## a-HfSiYOx (Hf:Si:Y = 59:23:18)
r2SCAN+rVV10 results
remark: a learned potential made the glass
density ρ: 7.06 g/cc

## a-Sb–Te–Se–S (55 at.% Sb, 17 at.% Te, 11 at.% Se and 17 at.% S)
r2SCAN+rVV10 results
remark: a learned potential made the glass
density ρ: 5.487 g/cc
Young modulus: 25.104 GPa
mean coordination number: 2.729
avg. bond length: 2.759 Å
formation energy: -0.055 eV atom⁻¹